First-principles data

compound  symmetry  system  theory  remark  result
tetragonal Fe₃Pt₄Co  I4/mmm, no. 139  -  EAM (force field)  not the ground state  Hill-averaged shear modulus GH 59.06 GPa; Young's modulus (Voigt–Reuss–Hill average) 162.5 GPa; highest Γ-point phonon frequency of the simulation cell 236.8 1/cm; Hill-averaged Poisson ratio 0.376; polycrystalline longitudinal elastic wave velocity vl 4.273 km/s; isotropic aggregate VS 1.905 km/s
CaV2O6  C2/m  -1% uniaxial strain along [010]  LDA  doubtful  CBM effective mass 4.75 m0